Calculations on the (001) surface of MoCo5Pt6 (Immm) (11.3 Å film) with DFT-PBEsol yield a magnetization M of 0.74 μB per atom. With BEEF-vdW, we obtain for tetragonal FeRh₅Ga₄(110) (#123) (6.3 Å thick film) a magnetization M of 0.42 μB per atom. With DFT-HSE06, we obtain for orthorhombic TiVO₄(110) (#26) (10.4 Å thick film) a magnetization M of 0.17 μB per atom. Calculations on cubic TaMnCo₂(110) (#225) (8.3 Å thick film) with DFT-HSE06 yield a magnetization M of 1.51 μB per atom. With DFT (LDA), we obtain for a (110) thin film of InMnI₃ (roughly 8 angstroms thick, using the ordered phase's crystallographic axes, outermost iodine atoms replaced by chlorine) a magnetization M of 1.00 μB per atom. Calculations on tetragonal EuHBr(100) (#129) (8.1 Å thick film) with DFT-HSE06 yield a magnetization M of 2.33 μB per atom. Calculations on triclinic NbMoCo₅Pt (#1) with DFT-r2SCAN yield a magnetization M of 0.50 μB per atom. With r2SCAN+D3(BJ), we obtain for a 2D form of monoclinic VSn₂Se₆ (#12) (layer count 1) a magnetization M of 0.11 μB per atom. Calculations on monoclinic V₂Pd₅ (#15) with DFT-HSE06 yield a magnetization M of 0.64 μB per atom. Calculations on tetragonal Co₅CuGa₄(101) (#123) (11.1 Å thick film) with DFT-r2SCAN (remark: doubtful) yield a magnetization M of 0.44 μB per atom. With DFT-HSE06, we obtain for Fe2Pd4Ni5 (C2/m) (remark: doubtful: the cells may be in different spin or electronic states, so their differences needn't come from the stated change) a magnetization M of 1.13 μB per atom. With HSE03, we obtain for monoclinic Fe₂Co₂Al₇ (#12) a magnetization M of 0.54 μB per atom. Calculations on trigonal PtNi₅ (#164) with DFT-HSE06 yield a magnetization M of 0.76 μB per atom. With HISS, we obtain for monoclinic FeCo₄Ni₈(100) (#12) (11.6 Å thick film) (remark: doubtful: the cells may be in different spin or electronic states, so their differences needn't come from the stated change) a magnetization M of 1.38 μB per atom. Calculations on monoclinic Ti₂ZrMoSe₈ (#12) with r2SCAN+rVV10 yield a magnetization M of 0.18 μB per atom. With DFT-PBEsol, we obtain for NdTeCl (P4/nmm) a magnetization M of 1.02 μB per atom. Calculations on rhombohedral CoNiCu₂(112̄0) (#160) (6.2 Å thick film) with DFT (LDA) yield a magnetization M of 0.58 μB per atom. With DFT-PBEsol, we obtain for ScURe4 (P63mc) a magnetization M of 0.22 μB per atom. Calculations on HfFe4Ni (F-43m) with DFT-r2SCAN yield a magnetization M of 1.60 μB per atom. With DFT-PBEsol, we obtain for a (100) film of Fe3Ir8 (about 8 Å thick ({510} on the underlying cubic axes), with Rh for the outermost Ir) a magnetization M of 0.74 μB per atom. With SCAN+rVV10, we obtain for trigonal MnIr₃Al₂ (#164) a magnetization M of 0.69 μB per atom. With SOGGA, we obtain for tetragonal Co₄Ni₅ (#139) a magnetization M of 1.08 μB per atom. Calculations on a (110) thin film of Ta₂W (approximately 9 Å thick, {611} in cubic notation, with manganese replacing the outermost tungsten) with WC yield a magnetization M of 0.30 μB per atom. Calculations on rhombohedral PtNi₃(101̄0) (#166) (6.0 Å thick film) with BEEF-vdW yield a magnetization M of 0.64 μB per atom.